First-principles data

- beta-Si3N4 [P63/m], Ge on Si's site, neutral, 1e20 defects/cm³, averaged over directions: HSE06 (partly with r2SCAN force constants) + T-matrix and Boltzmann transport (remark: the same calculation in r2SCAN missed its lab check; this method makes the pure crystal's conductivity far too high) lattice thermal conductivity at 200 K 158 W/(m K), lattice thermal conductivity at 400 K 82.7 W/(m K), lattice thermal conductivity at 600 K 57.2 W/(m K)
- 4H-carborundum [P63mc], Nb(C) center, 4H, C(k) site, q = +1, off-center Nb, no phonon-carrier scattering, n_def = 1×10²⁰ cm⁻³, orientational average: PBEsol (partly with r2SCAN force constants) + T-matrix and Boltzmann transport (remark: the same calculation in r2SCAN missed its lab check on dopants that give free carriers; the defect's scattering is probably a little low; from a small supercell, whose images affect the defect strongly) lattice thermal conductivity at 200 K 198 W/(m K), lattice thermal conductivity at 400 K 93.2 W/(m K), lattice thermal conductivity at 600 K 66.5 W/(m K)
- C [Fd-3m], Se on C's site, charge +2, no free-carrier scattering, 1e20 defects/cm³: HSE06 (partly with r2SCAN force constants) + T-matrix and Boltzmann transport (remark: the same calculation in r2SCAN missed its lab check on dopants that give free carriers; from a small supercell, whose images affect the defect strongly) lattice thermal conductivity at 200 K 990 W/(m K), lattice thermal conductivity at 400 K 561 W/(m K), lattice thermal conductivity at 600 K 489 W/(m K)
- wurtzite indium mononitride, spherical average: PBEsol (partly with r2SCAN force constants) + Boltzmann transport (3- and 4-phonon and isotope scattering) (remark: the host's gap nearly or wholly closes in this functional; only informally compared with measurements) lattice thermal conductivity at 200 K 196 W/(m K), lattice thermal conductivity at 300 K 112 W/(m K), lattice thermal conductivity at 400 K 76.6 W/(m K), lattice thermal conductivity at 600 K 45.2 W/(m K) [measured: thermal conductivity = 1 W/(cm K) (wurtzite, 300 K)]
- aluminium antimonide [F-43m], Ni(i) center, N_defect = 1E+20 cm-3, zero defect charge: r2SCAN + T-matrix and Boltzmann transport (remark: this method missed its lab check) lattice thermal conductivity at 200 K 39.3 W/(m K), lattice thermal conductivity at 400 K 22.7 W/(m K), lattice thermal conductivity at 600 K 16.1 W/(m K)
- wurtzite gallium mononitride [P63mc], Ni(Ga) center, 1×10^20 uncharged defects per cm³, each with 3 unpaired electrons, mean over directions: HSE06 (partly with r2SCAN force constants) + T-matrix and Boltzmann transport (remark: the same calculation in r2SCAN missed its lab check; leaves out scattering by the defect's spin or reorientation) lattice thermal conductivity at 200 K 368 W/(m K), lattice thermal conductivity at 400 K 160 W/(m K), lattice thermal conductivity at 600 K 101 W/(m K)
- zincblende indium monophosphide, Sn(P) center, net charge -1 per defect, number density 1 x 10^20/cm^3, scattering by free charge carriers excluded: HSE06 (partly with r2SCAN force constants) + T-matrix and Boltzmann transport (remark: the same calculation in r2SCAN missed its lab check on dopants that give free carriers; the defect's scattering is probably a little low) lattice thermal conductivity at 200 K 40.1 W/(m K), lattice thermal conductivity at 400 K 22.0 W/(m K), lattice thermal conductivity at 600 K 15.2 W/(m K)
- wurtzite beryllium monoxide [P63mc], Ga(Be) center, q = +1, defect density 1×10²⁰ cm⁻³, without phonon-carrier scattering, orientational average: PBEsol (partly with r2SCAN force constants) + T-matrix and Boltzmann transport (remark: the same calculation in r2SCAN missed its lab check on dopants that give free carriers; the defect's scattering is probably a little low) lattice thermal conductivity at 200 K 234 W/(m K), lattice thermal conductivity at 400 K 147 W/(m K), lattice thermal conductivity at 600 K 103 W/(m K)
- α-aluminum(III) oxide, Be(Al) center, q = +3, Be relaxed off-site, no electron–phonon scattering, defect density 1e20 cm⁻³, isotropic average: PBEsol (partly with r2SCAN force constants) + T-matrix and Boltzmann transport (remark: the same calculation in r2SCAN missed its lab check on dopants that give free carriers; the defect's scattering is probably a little low) lattice thermal conductivity at 200 K 43.3 W/(m K), lattice thermal conductivity at 400 K 20.1 W/(m K), lattice thermal conductivity at 600 K 13.8 W/(m K)
- zincblende gallium monoarsenide, Si(i) center, net charge +2 per defect, number density 1 x 10^20/cm^3, scattering by free charge carriers excluded: r2SCAN + T-matrix and Boltzmann transport (remark: this method missed its lab check on dopants that give free carriers; the defect's scattering is probably a little low) lattice thermal conductivity at 200 K 39.8 W/(m K), lattice thermal conductivity at 400 K 21.3 W/(m K), lattice thermal conductivity at 600 K 14.6 W/(m K)
- IGZO [R3m], La(In) center, ordered structural model, uncharged defects at 1 × 10²⁶ m⁻³, orientation-averaged: HSE06 (partly with r2SCAN force constants) + T-matrix and Boltzmann transport (remark: the same calculation in r2SCAN missed its lab check; the real, disordered material conducts heat much less well) lattice thermal conductivity at 200 K 37.2 W/(m K), lattice thermal conductivity at 400 K 16.1 W/(m K), lattice thermal conductivity at 600 K 10.3 W/(m K)
- zincblende aluminium arsenide [F-43m], B(Al) center, N_defect = 1E+20 cm-3, zero defect charge: PBEsol (partly with r2SCAN force constants) + T-matrix and Boltzmann transport (remark: the same calculation in r2SCAN missed its lab check) lattice thermal conductivity at 200 K 66.3 W/(m K), lattice thermal conductivity at 400 K 33.8 W/(m K), lattice thermal conductivity at 600 K 22.3 W/(m K)